First-principles data

We ran LDA on r2SCAN+rVV10 geometries on bulk body-centred tetragonal (P42/mnm) AlN (remark: not checked against measurements) and found that its energy relative to bulk wurtzite (P63mc) is 81.2 meV per cation.
We ran LAK on r2SCAN geometries on an O atom (bonded to 1 In and 2 Ga at 1.82 to 2.30 Å) in amorphous InGaZnO4 (cooled at 270 K/ps) (defect-free, quenched sample 8) (remark: such values missed their lab check; a learned potential made the glass) and found that its ¹⁷O C_Q is 5.31 MHz.
We ran harmonic transition-state theory on rev-vdW-DF2 on Mo(NH)F3* → Mo(HF)NF2* on the Mo/N-terminated β-Mo2N(001) surface (remark: this method missed its lab check on barriers) and found that its log10 of the rate constant of the forward reaction in s⁻¹ at 200 °C is -8.0, its log10 of the rate constant of the forward reaction in s⁻¹ at 300 °C is -4.2, its log10 of the rate constant of the forward reaction in s⁻¹ at 400 °C is -1.6 and its log10 of the reverse rate constant in s⁻¹ at 300 °C is 10.3.
We ran ωB97M-V//ωB97X-D3(BJ) on ZrBr⁻ formation by gas-phase elimination of atomic Cl from ZrClBr⁻ (remark: not checked against measurements; a ground state's spin is unsure) and found that its dissociation energy at 0 K is 5.77 eV.
When gaseous TaF5(C2H4)⁺ (doublet, in loosely held pieces, cation of: (ethylene)pentafluorotantalum) is calculated with ωB97X-D3(BJ) (remark: DFT may falsely share the charge between the ion's pieces), the Ta-F distance (min.) is 1.834 Å and the Ta-C distance (min.) is 3.999 Å.
We ran LDA on PBEsol geometries on a random distribution of titanium vacancies in titanium trialuminide (Al3Ti) (I4/mmm) (D0₂₂ structure, 6.2 defects per 100 lattice sites, i.e. 25% of the Ti sublattice) and found that its DOS at E_F is 0.46 states/(eV atom).
When B substituting for As in cubic gallium monoarsenide (net charge -2 per defect, number density 1 x 10^20/cm^3, scattering by free charge carriers excluded) is calculated with r2SCAN + T-matrix and Boltzmann transport (remark: this method missed its lab check on dopants that give free carriers; the defect's scattering is probably a little low), the average rate of phonon scattering by defects at 0.5 THz from bond-stiffness changes alone is 0.0040 ns⁻¹, the average rate of phonon scattering by defects at 1 THz from bond-stiffness changes alone is 0.091 ns⁻¹, the average rate of phonon scattering by defects at 1.5 THz from bond-stiffness changes alone is 0.79 ns⁻¹, the average rate of phonon scattering by defects at 2 THz from bond-stiffness changes alone is 7.5 ns⁻¹, the average rate of phonon scattering by defects at 3 THz from bond-stiffness changes alone is 38 ns⁻¹ and the average rate of phonon scattering by defects at 4 THz from bond-stiffness changes alone is 2.8 ns⁻¹.
We ran r2SCAN+rVV10 on an isolated tungsten adatom on the (0001) surface of ruthenium subjected to 3% tensile biaxial strain (remark: this method missed its lab check on metal adatoms) and found that its ΔE_ads from the free atom (negative = exothermic) is -7.101 eV.
When As substituting for one Al atom at a depth of 2.3 Å in Al-terminated θ-CuAl2(001) is calculated with rev-vdW-DF2 (remark: this method missed its lab check on pure metals; metastable, as the impurity lies lower away from the site), the substitution energy E_sub with AsH3 gas minus 3/2 H2 as the As reservoir and solid Al as the Al reservoir is -0.25 eV and the energy change on moving the impurity to this site from an equivalent site 4.7 Å below the surface is 0.04 eV.
When the initial uptake of (ethylcyclopentadienyl)(pyrrolyl)ruthenium after the inhibitor bis(dimethylamino)dimethylsilane (100 Pa; a layer with a one-molecule gap in each cell wherever it stays) on bare Ru(0001) surface relative to amorphous SiO2 with 4.1 OH nm⁻² (10 Pa precursor partial pressure) is calculated with transition-state theory on r2SCAN+rVV10 (no better than guessing on published processes) (remark: this method missed its lab check on sticking probabilities; first steps on ideal surfaces, not a film's selectivity; one patch of a glass that a learned potential made; the slab has a lower form; this approach missed its lab check on selectivity; uptake on Ru(0001) is rough; uptake on SiO2 is rough), the log10 of the ratio of the uptake rate on Ru(0001) to that on SiO2 at 150 °C is 14.2 and the log10 of the ratio of the uptake rate on Ru(0001) to that on SiO2 at 350 °C is 6.4.
When a substrate-free HfO2 film with a thickness of 8 cation layers, cut parallel to the (110) plane of the polar Pca21 crystal (bare 1×2 slab, polar axis along c) is calculated with one-shot HSE06 on r2SCAN+rVV10 orbitals and geometries (remark: not checked against measurements; the k-mesh can miss a band edge), the electron affinity (EA) based on the bulk conduction band edge, averaged over the top and bottom surfaces is 0.73 eV.
When the gas-phase ion-pair formation e⁻ + GaCl2(NEt2) → GaCl2⁻ + NEt2⁺ (rearranged) + e⁻ is calculated with ωB97M-V//ωB97X-D3(BJ) (remark: not checked against measurements), the thermodynamic threshold (T = 0 K) is 5.09 eV.